First-principles data

trigonal KHf$_2$N$_3$ (space group P$\bar{3}$m1); PET-OMAD-S (machine-learned potential) (remark: without LO-TO splitting); top optical phonon: 639 cm⁻¹
orthorhombic Eu$_2$CdBi$_2$ (space group Cmc2$_1$); DFT (r2SCAN); lowest optical phonon at the zone centre (negative if imaginary): 37.15 cm⁻¹
trigonal Hf$_2$Ta$_2$CN$_3$ (space group P3m1); DFT (PBEsol); volume: 11.1 Å³ per atom
trigonal ZnO (zinc monoxide) (space group P3m1), -1.2% biaxial strain in the (0001) plane; GW (G0W0 from HSE06); computed band gap: 2.98 eV [experiment: unstrained ZnO (P63mc): band gap = 3.3 eV (298 K)]
tetragonal GdSnN (space group P4/nmm), at 1 GPa; DFT (r2SCAN) (remark: without LO-TO splitting); top optical phonon: 533 cm⁻¹
trigonal In$_2$Al$_4$P$_3$Sb$_3$ (space group P3m1), -2% biaxial strain in the (11-20) plane; MACE-MPA-0 (machine-learned potential) (remark: without LO-TO splitting); top optical phonon: 424 cm⁻¹
tetragonal Na$_2$LiH$_2$At (space group I4/mmm); HISS (remark: doubtful: it includes the strain energy of another functional's geometry); energy of mixing from Na3H2At and Li3H2At in the I4/mmm structure: -7.656 meV/atom
trigonal BaSc$_3$Al$_8$ (space group P3m1); OFR2; energy of formation: -0.35 eV per atom
cubic Co$_3$NiRu$_4$ (space group Im$\bar{3}$m); DFT (PBEsol); volume: 12.0 Å³ per atom
tetragonal SrCa$_2$Ga$_3$ (space group P4/mmm); hybrid DFT (HSE06); computed band gap: 0.00 eV
monoclinic Ba$_2$YAu$_5$S$_6$ (space group C2/m); DFT (r2SCAN); mean electron mass: 0.48 electron masses
Cs2MoCl5 (space group P4/mmm); vdW-DF2 (remark: not the ground state; doubtful); mean electron mass: 0.51 electron masses
orthorhombic LaAt$_3$ (space group Cmcm); HSE06+D3(BJ); energy of formation: -1.82 eV per atom
trigonal Zr$_2$SnS$_2$Se$_4$ (space group P3m1); GW (G0W0 from HSE06); computed band gap: 1.20 eV
cubic TiCr$_2$Mn (space group F$\bar{4}$3m); hybrid DFT (HSE06); volume: 11.8 Å³ per atom
tetragonal Al$_4$ZnGa (space group P4/mmm); hybrid DFT (HSE06); computed band gap: 0.00 eV
tetragonal YCoSi (space group P4/nmm); SevenNet-l3i5 (machine-learned potential); bulk modulus: 88 GPa
triclinic Sr$_3$Hf$_3$Sb$_2$P$_4$ (space group P$\bar{1}$); DFT (PBEsol); volume: 24.1 Å³ per atom
CoSn2 (space group I4/mcm); DFT (PBEsol); density of states within about 0.2 eV of the Fermi level: 0.491 states/eV per atom
orthorhombic Zr$_4$CN$_3$ (space group Amm2); DFT (r2SCAN); density: 6.886 g/cm³; mean distance to the nearest neighbour: 2.313 Å; lattice constant a: 3.171 Å; lattice constant b: 5.806 Å; lattice constant c: 10.97 Å; mean distance from the Zr site to its 6 nearest neighbours: 2.336 Å
CaLaIr (space group I4mm), on the lattice of CaLaNi; DFT (PBEsol) (remark: doubtful: two programs disagree under PBEsol); Drude plasma energy (along c): 1.288 eV; resistivity times mean free path, ρλ (along c): 76.70 10⁻¹⁶ Ω m²
Zr2PdAg3In2 (space group P-4m2); DFT (r2SCAN); energy of formation: -0.33 eV per atom
LiCd2GaTe4 (space group I-42m); DD-RSH-CAM; computed band gap: 2.33 eV
1T-zirconium(IV) telluride, +1% uniaxial strain along [11-20]; rVV10; density of states within about 0.2 eV of the Fermi level: 0.311 states/eV per atom; mean Fermi velocity: 4.093 10⁵ m/s; energy relative to the unstrained cell: 0.553 meV/atom; uniaxial stress, positive in tension: 0.595 GPa
rhombohedral MgGeSe$_3$ (space group R$\bar{3}$); HISS; computed smallest direct gap: 1.134 eV
Mg5ZnO6 (space group P-6m2), -1% biaxial strain in the (11-20) plane; DFT (r2SCAN); mean lattice thermal conductivity at 300 K: 31.77 W/(m K); lattice thermal conductivity across the c axis at 300 K: 31.57 W/(m K); lattice thermal conductivity along the c axis at 300 K: 32.16 W/(m K); mean lattice thermal conductivity at 300 K with a single isotope of each element: 33.21 W/(m K)
hexagonal Mg$_2$LaCdP$_3$ (space group P6$_3$/mmc); DFT (r2SCAN); lowest optical phonon at the zone centre (negative if imaginary): 14.20 cm⁻¹
GaAl4As5 (space group I-4m2); DFT (PBEsol); energy of formation: -0.41 eV per atom
cubic Ca$_6$Mg$_2$N (space group Fm$\bar{3}$m); DFT (r2SCAN); density of states within about 0.2 eV of the Fermi level: 0.739 states/eV per atom; shear modulus (Hill average): 14.71 GPa; Young's modulus (Hill average): 37.64 GPa; elastic constant C11: 38.20 GPa; elastic constant C12: 23.66 GPa; elastic constant C44: 23.49 GPa
tetragonal Ga$_4$N$_2$PAs (space group I$\bar{4}$); PBE0; computed band gap: 2.56 eV
tetragonal WMoGa (space group I4mm), on the lattice of TaMoGa; DFT (PBEsol); resistivity times mean free path, ρλ (in the basal plane): 10.84 10⁻¹⁶ Ω m²; resistivity times mean free path, ρλ (along c): 7.304 10⁻¹⁶ Ω m²
SnGe3 (space group R-3m); DFT (LDA); density of states within about 0.2 eV of the Fermi level: 0.034 states/eV per atom